We ran r²SCAN+rVV10 on a wurtzite Al0.67Sc0.33N(0001) film sandwiched between Ti-terminated TiN(111) electrodes under short-circuit conditions (8 cation planes thick, ordered alloy with zigzag chains of the rarer cation, rock-salt TiN strained to fit the film, abrupt single-domain model, with 2/3 N added for each outermost cation at its top interface, polarized toward the top interface) (remark: not checked against measurements; the electrode is strained by up to 5.6%; includes any change in the interface's reconstruction) and found that its uncorrected N incorporation energy at the stoichiometric interface, referenced to N2 at 0 K is -2.84 eV per N added.

We ran PBEsol on r²SCAN+rVV10 geometries on a short-circuited Ru(0001)/Hf0.5Zr0.5O2(111)/Ru(0001) capacitor with a polar Pca2_1 film (6 cation planes thick, ordered alloy, hcp Ru strained to fit the film, abrupt single-domain model, polarization counted from cubic fluorite, with 1/2 N added for each outermost cation at its top interface, polarized away from the top interface) (remark: not checked against measurements; includes any change in the interface's reconstruction) and found that its uncorrected N incorporation energy at the stoichiometric interface, referenced to N2 at 0 K is -0.46 eV per N added.

We ran PBEsol with a finer k-mesh on r²SCAN+rVV10 geometries on a wurtzite Al0.67Sc0.33N(0001) capacitor with short-circuited Pt(111) electrodes (8 cation planes thick, ordered alloy with zigzag chains of the rarer cation, fcc Pt strained to fit the film, abrupt single-domain model, with 1/3 N added for each outermost cation at its top interface, polarized toward the top interface) (remark: not checked against measurements; includes any change in the interface's reconstruction) and found that its uncorrected N incorporation energy at the stoichiometric interface, referenced to N2 at 0 K is 0.18 eV per N added.

When a wurtzite Al0.67Sc0.33N(0001) capacitor with short-circuited Al(111) electrodes (8 cation planes thick, ordered alloy with zigzag chains of the rarer cation, fcc Al strained to fit the film, abrupt single-domain model, with 2/3 N added for each outermost cation at its top interface, polarized away from the top interface) is calculated with LDA on r²SCAN+rVV10 geometries (remark: not checked against measurements; an electrode reconstructed; an electrode reconstructed in the reference capacitor; includes any change in the interface's reconstruction), the uncorrected N incorporation energy at the stoichiometric interface, referenced to N2 at 0 K is -2.75 eV per N added.